Simulation summary

ZrHf$_{2}$CN$_{2}$ (space group C2), (001) plane strained biaxially by +2.4%, remaining dimensions unchanged
functional: PBE
mean nearest-neighbour (NN) spacing: 2.306 Å
shortest bond length from Hf to its first coordination sphere: 2.295 Å
longest Hf bond length in the first coordination shell: 2.367 Å

cubic TiSrO$_{3}$ (space group Pm$\bar{3}$m), +1.6% uniaxial deformation along [111], cell otherwise fixed
functional: PBEsol
mean nearest-neighbour (NN) spacing: 2.118 Å
shortest bond length from O to its first coordination sphere: 1.958 Å
longest O bond length in the first coordination shell: 1.958 Å

PdMnTe$_{2}$ (space group P$\bar{3}$m1), -1.5% uniaxial deformation along [0001], cell otherwise fixed
functional: PBEsol
mean nearest-neighbour (NN) spacing: 2.756 Å
shortest bond length from Mn to its first coordination sphere: 2.748 Å
longest Mn bond length in the first coordination shell: 2.803 Å

NiSi$_{2}$ (space group P$\bar{3}$m1), cell parameters taken from NiAl$_{2}$
functional: PBEsol
mean nearest-neighbour (NN) spacing: 2.458 Å
avg. NN distance at the Si site (3 neighbors): 2.458 Å

AlInP$_{2}$ (space group R3m), cell parameters taken from GaAlP$_{2}$
functional: PBEsol
mean nearest-neighbour (NN) spacing: 2.319 Å
avg. NN distance at the In site (4 neighbors): 2.422 Å

ilmenite-type SnMnO$_{3}$, +1.5% shear, axes [11$\bar{2}$0] and [0001]
functional: PBEsol
remark: not the ground state
mean nearest-neighbour (NN) spacing: 2.063 Å
shortest bond length from O to its first coordination sphere: 2.057 Å
longest O bond length in the first coordination shell: 2.344 Å

FeP$_{2}$ (space group Pnnm), cell parameters taken from FeAs$_{2}$
functional: PBEsol
mean nearest-neighbour (NN) spacing: 2.349 Å
avg. NN distance at the P site (4 neighbors): 2.366 Å

Li2VNbSe6 (space group P4/m), on the lattice of Li2TaNbSe6
functional: PBEsol
mean nearest-neighbour (NN) spacing: 2.576 Å
avg. NN distance at the V site (6 neighbors): 2.500 Å

ZrHfSi$_{4}$ (space group Pmma), (010) plane strained biaxially by +1%, remaining dimensions unchanged
functional: PBE
mean nearest-neighbour (NN) spacing: 2.592 Å
shortest bond length from Si to its first coordination sphere: 2.422 Å
longest Si bond length in the first coordination shell: 3.003 Å

BiSb$_{3}$Se$_{4}$Te$_{2}$, ultrathin sheet, in-plane ε$_{xx}$ = ε$_{yy}$ = -1.6%
functional: PBE
mean nearest-neighbour (NN) spacing: 2.844 Å
z$_{max}$ − z$_{min}$ of the atomic positions: 7.375 Å
shortest bond length from Sb to its first coordination sphere: 2.707 Å
longest Sb bond length in the first coordination shell: 3.133 Å

Zn4Ta2O9 (space group P-3c1), +1% biaxial strain in the (10-10) plane
functional: LDA
remark: doubtful: the result may have an error that comes from the set-up or the analysis
mean nearest-neighbour (NN) spacing: 1.938 Å

ZrAs$_{2}$ (space group Pnma), (100) plane strained biaxially by +4.5%, remaining dimensions unchanged
functional: PBE
mean nearest-neighbour (NN) spacing: 2.819 Å
shortest bond length from As to its first coordination sphere: 2.666 Å
longest As bond length in the first coordination shell: 3.158 Å